## TeS2 (P-3m1)
r2SCAN+rVV10 results
electron effective mass mn* (density of states): 0.21 mₑ
effective density of states in the conduction band at room temperature: 2.3e+18 cm^-3
energy separation between the two lowest conduction bands: 0.87 eV
hole effective mass mp*: 0.55 mₑ
DOS effective mass m*_DOS (holes): 1.0 mₑ
valence-band effective DOS at room temperature: 2.5e+19 cm^-3

## RbKTe (Pnma, No. 62)
r2SCAN+rVV10 results
electron effective mass mn* (density of states): 0.27 mₑ
effective density of states in the conduction band at room temperature: 3.5e+18 cm^-3
energy separation between the two lowest conduction bands: 0.99 eV
hole effective mass mp*: 3.1 mₑ
DOS effective mass m*_DOS (holes): 3.6 mₑ
valence-band effective DOS at room temperature: 1.7e+20 cm^-3

## C₅H₅N₃O₄ (P2₁/c, No. 14)
r2SCAN+rVV10 results
electron effective mass mn* (density of states): 16 mₑ
effective density of states in the conduction band at room temperature: 1.6e+21 cm^-3
energy separation between the two lowest conduction bands: 0.00 eV
hole effective mass mp*: 7.5 mₑ
DOS effective mass m*_DOS (holes): 6.0 mₑ
valence-band effective DOS at room temperature: 3.7e+20 cm^-3

## Sr₃PdAs₂ (Pnma, No. 62)
r2SCAN+rVV10 results
electron effective mass mn* (density of states): 0.57 mₑ
effective density of states in the conduction band at room temperature: 1.1e+19 cm^-3
energy separation between the two lowest conduction bands: 0.00 eV
hole effective mass mp*: 0.48 mₑ
DOS effective mass m*_DOS (holes): 1.8 mₑ
valence-band effective DOS at room temperature: 5.9e+19 cm^-3

## Sr2HgSbP (Cmc21)
r2SCAN+rVV10 results
electron effective mass mn* (density of states): 0.12 mₑ
effective density of states in the conduction band at room temperature: 1.1e+18 cm^-3
energy separation between the two lowest conduction bands: 0.49 eV
hole effective mass mp*: 0.45 mₑ
DOS effective mass m*_DOS (holes): 0.76 mₑ
valence-band effective DOS at room temperature: 1.7e+19 cm^-3

## Li₂CdGeS₄ (Pmn2₁, No. 31)
r²SCAN results
electron effective mass mn* (density of states): 0.31 mₑ
effective density of states in the conduction band at room temperature: 4.3e+18 cm^-3
energy separation between the two lowest conduction bands: 0.43 eV
hole effective mass mp*: 1.6 mₑ
DOS effective mass m*_DOS (holes): 2.2 mₑ
valence-band effective DOS at room temperature: 8.4e+19 cm^-3

## BaSr₂CaS₄ (P2/m, No. 10)
r2SCAN+rVV10 results
electron effective mass mn* (density of states): 0.93 mₑ
effective density of states in the conduction band at room temperature: 2.2e+19 cm^-3
energy separation between the two lowest conduction bands: 0.01 eV
hole effective mass mp*: 0.96 mₑ
DOS effective mass m*_DOS (holes): 1.5 mₑ
valence-band effective DOS at room temperature: 4.5e+19 cm^-3

## RbSc(CO₃)₂ (C2/c, No. 15)
r²SCAN results
electron effective mass mn* (density of states): 1.5 mₑ
effective density of states in the conduction band at room temperature: 4.6e+19 cm^-3
energy separation between the two lowest conduction bands: 0.10 eV
hole effective mass mp*: 4.8 mₑ
DOS effective mass m*_DOS (holes): 7.5 mₑ
valence-band effective DOS at room temperature: 5.1e+20 cm^-3